- Ba2SrTl2AsP3 [Cm]: r²SCAN average distance from the Tl site to its 4 nearest neighbors 2.886 Å
- Sr3Tl2As4 [C2/m]: PBEsol average distance from the Tl site to its 4 nearest neighbors 2.789 Å